First-principles data

At the PET-OMat-S (machine-learned potential) level, V3AgCu [I4mm] shows a lowest ω_opt(Γ) (< 0 if imaginary) of 113.1 cm-1. At the SevenNet-0 (machine-learned potential) level, Sr3Ga2O6 [I4/mmm] shows a lowest ω_opt(Γ) (< 0 if imaginary) of 76.15 cm-1. At the EAM (force field) level, FeCo2Pt [P4/mmm] shows a lowest ω_opt(Γ) (< 0 if imaginary) of 146.0 cm-1. At the PBEsol level, MgInZr8Ag2 [I4/mmm] (remark: doubtful: it relaxed to a cell whose proportions differ from the given one's by over 8%) shows a lowest ω_opt(Γ) (< 0 if imaginary) of 63.97 cm-1. At the LDA level, fluorite-type purple plague shows a lowest ω_opt(Γ) (< 0 if imaginary) of 235.0 cm-1. At the r2SCAN level, Ba4S3O [C2/m] shows a lowest ω_opt(Γ) (< 0 if imaginary) of -50.76 cm-1, an average high-frequency dielectric constant of 4.535 and a zero-frequency electronic refractive index (directional average) of 2.130. At the SevenNet-0 (machine-learned potential) level, Nb2C (diniobium carbide) [P-3m1] (biaxially strained by +1.6% in the (10-10) plane) shows a lowest ω_opt(Γ) (< 0 if imaginary) of 165.2 cm-1. At the r2SCAN level, Ga3AlPAs3 [Amm2] (biaxially strained by +1.5% in the (001) plane) shows a lowest ω_opt(Γ) (< 0 if imaginary) of 67.25 cm-1.